| Crystal | Case | Theory | Remark | Segregation energy from a substitutional site in bulk NiSi (negative if bound) [eV] |
|---|---|---|---|---|
| Cl on the Ni site at the (101) twin boundary in MnP-type NiSi | substitutional at the most compressed Ni site, one solute per 1.01 nm² | r²SCAN | not checked against measurements; the solute relaxes over 1 Å off that site | -2.46 |